Within HSE06, neutral V(O) in Cs2TaOCl5 in I4mm, No. 107 (36 atoms per supercell) is found to have a computed widest gap near the Fermi level of 3.270 eV and a largest spin moment on one atom of 0.824 μB.
Sb substituting for Te (site 1 of 3) in Cd6STe5 in C222 (1 in 20) was studied in PBEsol, where its computed widest gap near the Fermi level equals 0.458 eV and its computed gap between filled and empty levels equals 0.000 eV.
Within r2SCAN, a 2D sheet of In2Ga2S3Se is found to have a computed widest gap near the Fermi level of 2.297 eV and a computed gap between filled and empty levels of 2.297 eV.
Neutral Sr(i) in Cs2SrCdCl6 in Fm-3m, No. 225 (30 atoms per supercell) was studied in HSE06 (remark: doubtful: the moment doesn't fit the electron count, so bands are partly filled on this k-mesh), where its computed widest gap near the Fermi level equals 4.447 eV, its computed gap between filled and empty levels equals 0.000 eV, its net spin moment of the cell equals 1.5 μB and its largest spin moment on one atom equals 0.279 μB.